Computed values

Q: What does the study of a defect (r²SCAN, against HSE06's band edges) give for a missing oxygen atom (v_O) in lambda-tantalum pentoxide?
A: The O vacancy formation energy under O-poor conditions with the Fermi level at mid-gap is -1.03 eV.

Task: estimate the the study of a defect (r²SCAN, against HSE06's band edges) result for a missing oxygen atom (v_O) in praseodymium aluminate in I4/mcm, tetragonal.
Answer: O vacancy formation energy under O-poor conditions with the Fermi level at mid-gap -1.59 eV